NbBSe (R-3m), neutral Se vacancy, 24-atom cell by rev-vdW-DF2 => average DOS within approximately ±0.4 eV of the Fermi level 0.270 states/eV per atom